Simulation summary

Cu2VSe4 (space group P-42m) by r2SCAN+rVV10 => 3d-projected electron count per Cu site in the occupied bands 9.6, barycentre of the filled part of the Cu 3d band referenced to the Fermi energy -2.55 eV, 3d-projected electron count per V site in the occupied bands 3.9, barycentre of the filled part of the V 3d band referenced to the Fermi energy -2.20 eV, 4p-projected electron count per Se site in the occupied bands 4.5, barycentre of the filled part of the Se 4p band referenced to the Fermi energy -2.71 eV
Ag5ScF8 (space group I-4) by r²SCAN => 4d-projected electron count per Ag site in the occupied bands 9.9, occupied Ag 4d band centre relative to the VBM -1.37 eV, 3d-projected electron count per Sc site in the occupied bands 1.0, occupied Sc 3d band centre relative to the VBM -4.57 eV, 2p-projected electron count per F site in the occupied bands 5.7, occupied F 2p band centre relative to the VBM -3.91 eV
C16H11ClN2O4 (space group P-1) by r2SCAN+rVV10 => 2p-projected electron count per N site in the occupied bands 2.7, occupied N 2p band centre relative to the VBM -5.31 eV, 3p-projected electron count per Cl site in the occupied bands 5.0, occupied Cl 3p band centre relative to the VBM -2.81 eV
La3AuN (space group Cmcm) by r2SCAN+rVV10 => 5d-projected electron count per La site in the occupied bands 2.0, barycentre of the filled part of the La 5d band referenced to the Fermi energy -1.80 eV, 4f-projected electron count per La site in the occupied bands 0.2, barycentre of the filled part of the La 4f band referenced to the Fermi energy -1.96 eV, 5d-projected electron count per Au site in the occupied bands 9.5, barycentre of the filled part of the Au 5d band referenced to the Fermi energy -4.87 eV